First-principles data

| Crystal | Symmetry | Case | Functional | Remark | Result |
|---|---|---|---|---|---|
| rhombohedral perovskite LaAlO3 | - | complex of a N dopant on an O site and a N dopant on an O site, charge 0, atom: N with 1 N at 1.67 Å, 1 Al at 1.86 Å and 4 La at 2.35 to 3.25 Å, part of the defect | r2SCAN | - | ground-state Bader charge of N -1.38 e |
| 4H-SiC | P63mc | Al on Si's site next to interstitial O, in its lowest form at each charge | HSE06 | not checked against measurements | ΔV_rel (q = +1, EF = EV) 12.6 Å³; V_rel (q = +1, EF = CBM) 12.9 Å³; sensitivity of the defect formation energy to biaxial tensile strain in the (001) plane, charge state +1, electron chemical potential at the VBM -319 meV/%; lowest slope of formation energy vs. tensile strain among defect orientations, uniaxial stress along [100], charge +1, Fermi level at the valence band maximum -144 meV/%; max. dE_f/dε over orientations (uniaxial stress ∥ [100], tensile ε > 0, q = +1, EF = E_VBM) -91 meV/% |
| a-SiO2 with 4.1 surface OH sites per nm² | - | band of the Si-O stretch of O bonded to Ru and Si (mixed with the Si-O stretch of OH bonded to Si; the lower in wavenumber of 2 such; one mode per cell) at the reacting site after the step O-H* + O-Ru(C5H5)* → (O)2Ru* + CpH (earlier: RuCp2 binds at O-H and loses Cp as CpH), 1.5 nm² cell | rev-vdW-DF2 | one small patch, and a learned potential made the glass; the product may have lower forms | average bond length for the stretching mode 1.632 Å |
| α-Ga2O3 | R-3c | Re on Ga's site | r²SCAN with HSE06 band edges | - | ZPL of the conduction-band-to-defect transition (initial charge state +2) 2.35 eV; reorganization energy for electron capture by the q = +2 defect 0.89 eV; average phonon energy for electron capture in charge state +2 78 meV; lower bound on the Huang–Rhys factor S for electron capture in charge state +2 11.4; classical nonradiative multiphonon (NMP) barrier for electron capture in charge state +2 0.59 eV; spectral width of the emission at T = 300 K (e⁻ capture, initial q = +2) 0.65 eV |